Calculated properties

| Crystal | Symmetry | Theory | Remark | E$_{mix}$ (ref. InAl$_3$O$_6$ and InGa$_3$O$_6$, both R3) [meV atom⁻¹] |
|---|---|---|---|---|
| InAlGa2O6 | R3 | hybrid DFT (HSE06) | doubtful: it includes the strain energy of another functional's geometry | 1.788 |